Q: What does rev-vdW-DF2 give for Cp adsorbed on Ni/Si-terminated NiSi(111) precovered with 10.4 O per nm² (slab area 1.16 × 10⁻¹⁴ cm² per cell) (remark: the layer has a lower arrangement that the search missed; the search may have missed a lower arrangement of the layer; may include a further rebuilding of the surface)?
A: The net charge of the adsorbed species by Bader analysis is -1.55 e, the Δφ on adsorption is -0.49 eV and the highest adsorbate normal-mode frequency (harmonic approximation) is 3114 cm⁻¹.

Task: estimate the PBEsol result for Rh2Si (space group Pnma) (Co2Si-type structure, axes b < a < c, in shear on (010) along [100], other stresses relaxed) (remark: the same calculation in r2SCAN missed its lab check).
Answer: theoretical strength in shear τth (first local maximum of the Cauchy stress) 13.5 GPa

Task: estimate the DD-r2SCAN result for La_Hf–N_O in ordered Hf0.5Zr0.5O2 (space group Pc, #7) (ordered phase of the alloy, minimum-energy defect configuration at each q) (remark: the pair may not be bound; its two charges lie on unlike sites or axes; not checked against measurements).
Answer: trap level Et − Ev (0/2-) 2.66 eV, pressure coefficient of the (0/-2) transition level relative to the valence band maximum 13 meV/GPa and pressure coefficient of the depth of the (0/-2) charge transition level below the conduction band edge 1 meV/GPa

Q: What does RPBE//rev-vdW-DF2 give for the reaction AlH3(N(CH3)3)* → AlH2(N(CH3)3)* + H* on Al/Ni-terminated NiAl(110) precovered with 2.4 dmap per nm² (1.64 nm² cell, dmap: 1-dimethylamino-2-propoxide) (remark: the layer has a lower arrangement that the search missed; any barrier to entering the layer is left out)?
A: The apparent activation barrier, referenced to the gas-phase reactant is -0.91 eV.

Q: What does optB88-vdW on rev-vdW-DF2 geometries give for an ordered monolayer of the thiol C6HF5S (R-SH → RS* + ½ H2, R = pentafluorophenyl) on W(110) (clean surface) (packing density 3.54 molecules/nm², 2 per supercell) (remark: not checked against measurements; a packing with broken molecules is lower, so the layer may not last)?
A: The energy of reaction per attached molecule starting from the unfunctionalised substrate and the gas (negative if downhill) is -2.71 eV.

Task: estimate the r2SCAN on HSE06 geometries result for C_N–S_N in wurtzite aluminum nitride (charge +1, spin 1/2, about Cs symmetry, nucleus: Al with 3 N at 1.87 to 1.89 Å and 1 C at 2.03 Å, 2.03 Å from the atom with the most spin) (remark: the isotropic part lacks core polarization).
Answer: ²⁷Al Fermi contact coupling A_iso 44.0 MHz and ²⁷Al anisotropic hyperfine constant b (A∥ = a + 2b) 14.7 MHz

Task: estimate the rev-vdW-DF2 result for a parallel bilayer of MoSi2N4 sliding from AbBcBbA BcCaCcB to AbBcBbA CaAbAaC stacking (in-plane lattice strained -2% along both axes, site letters run upward, cations lowercase and anions uppercase) (remark: not checked against measurements).
Answer: a (fixed at the monolayer value for the given strain) 2.845 Å, change in the potential step ΔV = V(vacuum above) − V(vacuum below) -214.7 mV, switchable out-of-plane polarization P_2D (half the absolute change in dipole per area) 0.950 pC/m, maximum shear stress along the interlayer sliding path 419 MPa, 2D elastic stiffness c11 (single layer) 604.7 N/m and 2D elastic stiffness c12 (single layer) 191.9 N/m

Task: estimate the r2SCAN+rVV10//rev-vdW-DF2 result for the reaction Si3H8* → SiH3SiH2* + SiH3* on Si-terminated PtSi(011) (axes b < a < c) precovered with 5.1 F per nm² (slab area 1.58 × 10⁻¹⁴ cm² per cell) (remark: the same calculation in rev-vdW-DF2 missed its lab check on clean surfaces' barriers; the barrier may be too high, as the path starts above the reactants' lowest state; the surface itself rearranges; the layer rearranges into a higher form than its reference, and a lower one may exist).
Answer: reverse barrier height, Eb,rev, from products at infinite separation on the surface 4.21 eV and apparent activation barrier, referenced to the gas-phase reactant 3.17 eV

Task: estimate the rev-vdW-DF2 result for Fe_6 cluster on the bare buckled-dimer Si(100) surface in its p(2×2) cell (best structure from the search, no reaction with the substrate) (remark: the same calculation in r2SCAN+rVV10 missed its lab check; an atom lies within the surface; the lowest form lies wholly beneath the top layer; the intact adatom is only metastable; a larger cell may hold a lower, longer shape; a cluster reacted with the surface in this method; its magnetic state differs between methods; the flat form isn't level).
Answer: energy gain per atom on clustering of isolated adatoms (positive if clustering is favorable) 0.70 eV

Task: estimate the RPBE//r2SCAN+rVV10 result for the reaction Hf* + 4 Cl* + 4 CH3SH(g) → Hf vacancy + Hf(SCH3)4(g) + 4 HCl(g) at a top Hf atom (originally bonded to 4 O and 3 Cl) on Cl-terminated m-HfO2(-111) (9.2 Cl nm⁻²) (periodic surface cell, 1.31 nm² in area) (remark: r2SCAN+rVV10 missed its lab check on which materials etch; includes the strain of a crowded layer; may include a rearrangement of the surface).
Answer: overall reaction energy per atom removed 0.64 eV

Task: estimate the binary-encounter-Bethe (BEB) theory on G0W0 levels//ωB97X-D3(BJ) result for gaseous GeCl2 (name: germanium dichloride) (remark: not checked against measurements).
Answer: total electron-impact ionization cross section at 12 eV 0.287 Å², total electron-impact ionization cross section at 15 eV 1.90 Å², total electron-impact ionization cross section at 20 eV 4.62 Å², total electron-impact ionization cross section at 30 eV 8.01 Å², total electron-impact ionization cross section at 50 eV 10.3 Å² and total electron-impact ionization cross section at 70 eV 10.5 Å²

Q: What does r2SCAN+rVV10 give for a 5-atom Zn cluster on bare rutile TiO2(110) (lowest flat-lying form) (remark: depends on the slab's thickness; the flat form isn't level)?
A: The shortest Zn-Zn internuclear distance in the cluster is 2.32 Å, the shortest adsorbate–O(surface) distance is 1.95 Å, the qB(cluster) is 1.69 e, the ms of the cluster (Hirshfeld, net) is 0.0 Bohr magnetons and the cluster–support adhesion energy, E_adh (gas-phase cluster fixed in the adsorbed geometry as reference, positive for binding) is 4.67 eV.

Q: What does r2SCAN+rVV10 give for AlMe2(OiPr) adsorbed on fluorinated bixbyite Y2O3(111), with 3.1 bridging F per nm² (coverage 0.52 per nm², intact)?
A: The E_def(surface) is 0.41 eV, the energy cost of distorting the adsorbate from its free geometry to its adsorbed geometry is 0.92 eV, the ΔE_int of the deformed adsorbate and slab is -4.73 eV and the non-local van der Waals contribution to the adsorption energy is -0.57 eV.

Task: estimate the r2SCAN+rVV10//rev-vdW-DF2 result for CH3OH on the mixed hafnium/nitrogen-terminated HfN (100) surface (remark: the same calculation in rev-vdW-DF2 missed its lab check).
Answer: E_ads (negative if bound) -1.04 eV and formation energy taking CH4(g), H2O(g) and H2(g) as reference states 0.24 eV

Task: estimate the r²SCAN result for Ga on Ta's site in ferroelectric LiTaO3 (space group R3c).
Answer: Δr(Ga) from the lattice site, q = +4 0.89 Å, Δr(Ga) from the lattice site, q = +3 0.91 Å, shortest Ga–O bond length, q = +2 1.80 Å and Δr(Ga) from the lattice site, q = +2 0.65 Å

Task: estimate the r2SCAN on r2SCAN+rVV10 geometries result for an F atom (bonded to C; one of 6 alike) of intact adsorbed hexafluoroacetylacetone (enol) on hydroxyl-terminated hexagonal La2O3(0001) with a surface OH density of 10.0 nm⁻² (adsorbate coverage of 0.83 per nm²) (remark: one of several forms of this termination; the surface is metastable, as it has a lower form; a bond of the surface opens; a little less sure, as it converged slowly).
Answer: F Bader charge (core-hole state, incl. hole charge) 0.07 e and adsorbate Bader electron gain in the core-hole state (overstates charge transfer) 0.11

Task: estimate the r²SCAN result for Cl bound to the Si vacancy in Mo3Si (trimolybdenum silicide) (space group Pm-3n, #223) (Cl in 12-fold Mo coordination).
Answer: minimum Cl-Mo distance 2.49 Å and distance from Cl to the nearest ideal Si lattice site (vacant) 0.44 Å

Q: What does r2SCAN+rVV10 give for a Hf atom (bonded to 3 N and 5 C) of intact adsorbed HfCp(NMe2)3 on clean GaAs(110) slab (adsorbate coverage of 0.74 per nm²)?
A: The length of the shortest hafnium–nitrogen bond is 2.02 Å, the maximum bond distance r_max(Hf–N) is 2.30 Å, the length of the shortest hafnium–carbon bond is 2.49 Å, the maximum bond distance r_max(Hf–C) is 2.55 Å and the perpendicular height above the outermost heavy atom of the adsorbate-free substrate is 3.1 Å.

Task: estimate the HSE06 result for N_O–Zn_Sn in tetragonal rutile tin dioxide (charge -2, spin 1/2, about C2v symmetry, nucleus: Sn with 5 O at 2.07 to 2.10 Å and 1 N at 2.08 Å, 2.08 Å from the atom with the most spin, mean of 2 alike).
Answer: N↑ − N↓ in the atom's Voronoi cell -0.004 electrons, atomic s spin population ρs (PAW sphere) -0.011 electrons, p contribution to the site's PAW-sphere spin magnetisation -0.008 electrons, Nd↑ − Nd↓ in the atom's PAW sphere 0.005 electrons and f-projected spin magnetization within the atom's PAW sphere 0.005 electrons

Q: What does PBEsol on rescaled r2SCAN geometries give for a substrate-free layer, 5.12 nm thick, parallel to the (111) plane of Ir (iridium) (space group Fm-3m, #225) (23-layer slab) (remark: not checked against measurements)?
A: The per-atom excess energy E_exc vs. bulk (0 K) is 0.092 eV atom⁻¹ and the excess energy normalized by the nominal surface area at 0 K is 2.68 J m-2.

Task: estimate the PBEsol result for the band of the Al-O stretch of OH bonded to Al (mixed with the Al-O stretch of O bonded to Al, Ga and Zn; the higher in wavenumber of 2 such; one mode per cell) at the reacting site after the step O-AlMe(OiPr)* + H2O → O-Al(OH)(OiPr)* + CH4 (earlier: AlMe2(OiPr) monomer binds at O-H and loses Me as CH4) on amorphous InGaZnO4 surface with 6.9 OH groups per nm² (computational cell 1.2 nm² in area) (remark: such values missed their lab check in r2SCAN+rVV10; one small patch, and a learned potential made the glass; the product may have lower forms).
Answer: vibrational frequency in the harmonic approximation 879 cm⁻¹

Task: estimate the ωB97M-V//ωB97X-D3(BJ) result for gaseous TaF4(NCMe) (name: (acetonitrile)tetrafluorotantalum) (remark: not checked against measurements).
Answer: adiabatic electron affinity (anion optimises to a rearranged structure) 2.87 eV

Q: What does harmonic transition-state theory on optB88-vdW//rev-vdW-DF2 give for the reaction C2H5* → CH3* + CH2* on Al/Ru-terminated RuAl(110) (remark: the same calculation in rev-vdW-DF2 missed its lab check on barriers)?
A: The log10 of the forward rate constant in s⁻¹ at 200 °C is 2.5, the log10 of the forward rate constant in s⁻¹ at 300 °C is 4.5, the log10 of the forward rate constant in s⁻¹ at 400 °C is 5.9 and the log10 of the backward rate constant in site⁻¹ s⁻¹ at 300 °C and unit coverages is 4.1.

Task: estimate the r2SCAN+rVV10 result for a gain peak (mostly the rock of CH3 bonded to N) in the infrared difference spectrum (after less before, reacting groups only, field normal to the surface, 20 cm-1 line width) of the step O-H* + Mo(NMe2)4 → O-Mo(NMe2)3* + HNMe2 on (101)-oriented alpha-cristobalite SiO2 with 4.9 Q3 Si-OH surface sites per nm² (computational cell 1.6 nm² in area) (remark: not checked against measurements; the product may have lower forms).
Answer: increase in infrared intensity per cell (equivalent single line of the same height) 2.3 km/mol

Task: estimate the r²SCAN result for platinum interstitial migration in TiTaN2 (space group I41/amd, #141) (chemically ordered alloy).
Answer: net Bader charge of the Pt atom in the transition state -0.24 e, local magnetic moment on Pt in the transition state 0 Bohr magnetons, transition-state relaxation volume 28.5 Å3, closest Pt-N contact in the saddle-point configuration 1.95 Å, closest Pt-Ti contact in the saddle-point configuration 2.21 Å and closest Pt-Ta contact in the saddle-point configuration 2.36 Å

Task: estimate the LDA result for a bilayer of GaSe-type Ga2SSe (S-Ga-Ga-Se from the bottom) on H-MoTe2 midway between AbA BccB and AbA CaaC stacking (stacking sequence read from the bottom up, capital letters denote anions, lattice-matched by strain) (remark: not checked against measurements).
Answer: energy relative to AbA BccB stacking 26.14 meV per unit cell, interlayer gap Δz between the interfacial atomic planes 3.329 Å and change in electrostatic potential from the bottom vacuum to the top vacuum 218.4 mV

Task: estimate the r²SCAN result for an α-In2Se3-type monolayer of AlInSe3 (Se-Al-Se-In-Se from the bottom) (the polar form is the one with its fourfold metal below, in a form with sixfold metals and the middle anion centred (AbCaB), on its own relaxed lattice) (remark: not checked against measurements).
Answer: energy measured from that of the polar configuration 302.71 meV per 5-atom cell

Task: estimate the rev-vdW-DF2 result for the sublimation BiF5(s) → BiF5(g) (chain structure, space group I4/m, 1 formula unit per primitive cell) (remark: this method missed its lab check on differences between like compounds; the crystal's bond lengths may be wrong, to judge by measurements).
Answer: change in zero-point vibrational energy (ZPVE) upon sublimation -2.8 kJ/mol

Task: estimate the r²SCAN result for tantalum interstitial in amorphous TiB2 (optimized from starting points in the largest free-volume pockets, avg. over sites) (remark: a learned potential made the glass).
Answer: Bader partial charge of tantalum at the transition state of the lowest-activation-energy hop 1.16 e, atomic volume of Ta from Bader analysis, saddle point of the easiest hop 14.0 Å3, magnetic moment of Ta at the easiest hop's saddle 0 Bohr magnetons and dNN(Ta) at the saddle point of the lowest-barrier hop 2.23 Å

Task: estimate the RPBE on rescaled rev-vdW-DF2 geometries result for S in place of one Ti atom 1.0 Å below the Si-terminated C49-TiSi2(021) surface (axes a < c < b, S relaxes off the site) (remark: the same calculation in rev-vdW-DF2 missed its lab check on pure metals; the real surface would probably be partly covered by its own adatoms; metastable, as the impurity lies lower away from the site).
Answer: substitutional formation energy E_f (μ_S from gaseous H2S minus H2, μ_Ti from bulk solid Ti) 2.19 eV

Q: What does r2SCAN+rVV10 give for the reaction SnH2* → Sn* + H2(g) (elimination from an adsorbed fragment; the group's H leaves with one of its own H atoms) bridging the two atoms of one dimer (Ge and Ge) on otherwise H-covered Si(001)-2×1, with its top layer of Ge (simulation box cross-sectional area: 2.36 nm2) (remark: not checked against measurements)?
A: The reaction energy to the separated products is 0.17 eV.

Task: estimate the ωB97X-D3(BJ) result for the product complex of the gas-phase ligand exchange Sb(N(CH3)2)3 + Al(CH3)3 → Sb(N(CH3)2)2(CH3) + Al(N(CH3)2)(CH3)2 (singlet state).
Answer: d(Al–N) for the bond formed by the reaction 1.87 Å and bond order (Mayer) of the Al–N bond formed on going from reactants to products 0.75